Calculated properties

Au at an W site in a-W₅₀Si₂₀N₃₀, site average by r2SCAN (remark: not checked against measurements; a learned potential made the glass; only 2 sites gave a value; sites were chosen for an easy hop of the host's atom) => barrier to jump into a neighbouring W vacancy 0.45 eV
Zr on W's site in amorphous WSi2, mean over sites by RPBE on r²SCAN geometries (remark: not checked against measurements; a learned potential made the glass; other atoms move most in some hops; only 2 sites gave a value; sites were chosen for an easy hop of the host's atom) => barrier to jump into a neighbouring W vacancy 0.59 eV, activation energy of the vacancy hop relative to that of W itself (difference in barriers minus vacancy binding) -1.88 eV
Zn at an W site in a-Ru₄₆W₂₈N₂₆, site average by PBEsol on r²SCAN geometries (remark: not checked against measurements; a learned potential made the glass; other atoms move most in some hops; some hops end in hardly any well; only 2 sites gave a value; sites were chosen for an easy hop of the host's atom) => barrier to jump into a neighbouring W vacancy 0.68 eV